DFT results

Within r²SCAN+rVV10, orthorhombic rubidium copper iodide RbCu2I3 [Cmcm, no. 63] is found to have a net magnetic moment of 0.0 μB/atom.

cubic Hg3Se2Cl2 [I2_13, no. 199] was studied in r²SCAN, where its net magnetic moment equals 0.0 μB/atom.

trigonal Co4Zn intermetallic [P3m1, no. 156] was studied in r²SCAN, where its net magnetic moment equals 0.0 μB/atom.

hcp Cd [P63/mmc] was studied in r²SCAN+rVV10, where its net magnetic moment equals 0.0 μB/atom.

cubic Tl3SbS4 [I-43m, no. 217] was studied in r²SCAN+rVV10, where its net magnetic moment equals 0.0 μB/atom.

Within r²SCAN, Y3O3SCl [R-3m] is found to have a net magnetic moment of 0.0 μB/atom.

Within optB86b-vdW, rhombohedral scandium chloride ScCl3 [R-3, no. 148] is found to have a net magnetic moment of 0.0 μB/atom.

Within r²SCAN, tetragonal plutonium palladium silicide PuPd2Si2 [I4/mmm, no. 139] is found to have a net magnetic moment of 0.0 μB/atom.

Within vdW-DF3-opt2, rhombohedral strontium cadmium bromide SrCd2Br6 [R-3, no. 148] is found to have a net magnetic moment of 0.0 μB/atom.

Within PBE, tetragonal cesium osmium phosphide CsOs4P3 [P4/mmm, no. 123] is found to have a net magnetic moment of 0.0 μB/atom.

Within r²SCAN+rVV10, NbS2I2 [P-1] is found to have a net magnetic moment of 0.0 μB/atom.

Within r²SCAN+rVV10, MoTe2 [P21/m] is found to have a net magnetic moment of 0.0 μB/atom.

Tl3SbO3 [P21/c] was studied in r²SCAN+rVV10, where its net magnetic moment equals 0.0 μB/atom.

tetragonal Rh2Ir2Pd intermetallic [I4/mmm, no. 139] was studied in r²SCAN, where its net magnetic moment equals 0.0 μB/atom.

sulvanite Cu3VS4 was studied in r²SCAN+rVV10, where its net magnetic moment equals 0.0 μB/atom.

Within r²SCAN+rVV10, 3R-AgGaO2 is found to have a net magnetic moment of 0.0 μB/atom.

Within r²SCAN+rVV10, SrSiO3 [Pm-3m] is found to have a net magnetic moment of 0.0 μB/atom.

Within vdW-DF-cx, La2BiI2 [P-3m1] is found to have a net magnetic moment of 0.0 μB/atom.

ScHf10N12 [P-31m] was studied in r²SCAN, where its net magnetic moment equals 0.0 μB/atom.

Within r²SCAN, hexagonal MgAu2Ga intermetallic [P6_3/mmc, no. 194] is found to have a net magnetic moment of 0.0 μB/atom.

Within r²SCAN, Sc2(HPO3)3 [P63/m] is found to have a net magnetic moment of 0.0 μB/atom.

Within r²SCAN, TiW2Cu [P4/nmm] is found to have a net magnetic moment of 0.0 μB/atom.

rhombohedral ordered Ba0.2Ca0.8Te [R-3m, no. 166] was studied in r²SCAN+rVV10, where its net magnetic moment equals 0.0 μB/atom.

rhombohedral ordered In0.5Al0.5F3 [R-3, no. 148] was studied in r²SCAN, where its net magnetic moment equals 0.0 μB/atom.